{"compound": "diamond cubic Si", "system": "substitutional Mo atom, charge 0, spin 1, about Td symmetry, nucleus: Si with 3 Si at 2.35 Å and 1 Mo at 2.45 Å, 2.45 Å from the atom with the most spin, mean of 4 alike", "method": "hybrid DFT (HSE06)", "net spin on the atom (in its Voronoi cell) [electrons]": -0.005, "net s spin on the atom (in its PAW sphere) [electrons]": -0.009, "net p spin on the atom (in its PAW sphere) [electrons]": -0.031, "net d spin on the atom (in its PAW sphere) [electrons]": 0.010}
{"compound": "monoclinic HfO2", "system": "La-for-Hf substitution paired with a H interstitial, charge +1, spin 1/2, about C1 symmetry, nucleus: La with 7 O at 2.28 to 2.45 Å and 1 H at 2.85 Å, part of the defect, 2.34 Å from the atom with the most spin", "method": "DD-PBE0 on HSE06 geometries", "net spin on the atom (in its Voronoi cell) [electrons]": 0.025}
{"compound": "4H-CSi", "space_group": "P6_3mc", "system": "Co-for-Si substitution, 4H polytype, charge -2, spin 3/2, on the hexagonal site of Si, about C3v symmetry, nucleus: Si with 4 C at 1.82 to 1.91 Å, 3.07 Å from the atom with the most spin, mean of 6 alike", "method": "hybrid DFT (HSE06)", "net spin on the atom (in its Voronoi cell) [electrons]": 0.014, "net s spin on the atom (in its PAW sphere) [electrons]": 0.001, "net d spin on the atom (in its PAW sphere) [electrons]": 0.004}